Calculated properties

Mn₅Ge₃N₈ [P4̄] (double counting: following, kelvin: 600) was studied in PBEsol+DMFT at 600 K, where its spectral weight on magnetic ions normalised to the total at the poorer edge of the DMFT energy gap, assigned 0 if there is no gap or a broad band sets it equals 0.0 %.
Within r2SCAN, KOs2O6 [P4/mmm] (remark: the magnetic order is undecided) is found to have a max. atomic moment of 0.21 μ_B, a μ_0M_s of 0.00 T, an abs((N_↑ − N_↓)/(N_↑ + N_↓)) at E_F of 0.0 % and a lowest energy among non-FM spin configurations, referenced to FM of -3 meV per magnetic atom.